First-principles data

Q: What does r²SCAN give for TaNiRhPt (space group I-4m2)?
A: The single-crystal elastic constant C11 is 359 GPa, the single-crystal elastic constant C12 is 223 GPa, the single-crystal elastic constant C13 is 218 GPa, the single-crystal elastic constant C33 is 398 GPa, the single-crystal elastic constant C44 is 137 GPa and the single-crystal elastic constant C66 is 181 GPa.